DFT results

thermal Ir ALD on Ir(111) using (MeCp)Ir(COD) followed by O2, doses: 10 Pa for 2 s then 100 Pa for 10 s, with 5 s purges, cod: 1,5-cyclooctadiene | a mean-field microkinetic model on rev-vdW-DF2 (worse than guessing on published processes) (remark: this model missed its lab check; the model has no sink for the precursor's carbon, so any that stays limits growth; etching; that may be false, as this functional puts deposition too far uphill; the outcome rests on a by-product's vapour pressure, which is very unsure; etching may be this functional's error) | net per-cycle Ir growth at 400 °C -5.5 atoms/nm²
thermal ALD of IrSi on Si-terminated IrSi(011) (axes b < a < c) from IrH(PF3)4, then Si3H8, doses: 10 Pa for 2 s then 100 Pa for 10 s, with 5 s purges | a mean-field microkinetic model on optB88-vdW//rev-vdW-DF2 (worse than guessing on published processes) (remark: this model missed its lab check; growth from the precursor alone may be false; saturation is unsure, as dense layers rebuild the surface; no growth of IrSi, with solid SiP favoured; that may be false, as this functional puts deposition too far uphill; not yet steady) | net per-cycle Ir growth at 100 °C 0.00 atoms/nm² | net per-cycle Si growth at 100 °C 0.00 atoms/nm²